DFT results

crystal, system, functional, remark, energy required to break the bond at T = 0 K [eV]
gas-phase bond fission of C2F3Br yielding C2F3 + Br, parent molecule: bromotrifluoroethylene, B2GP-PLYP-D3(BJ)//ωB97X-D3(BJ), not checked against measurements, 3.45
gas-phase bond fission of SeH(SiH3) yielding Se(SiH3) + H, -, ωB97M-V//ωB97X-D3(BJ), not checked against measurements, 3.22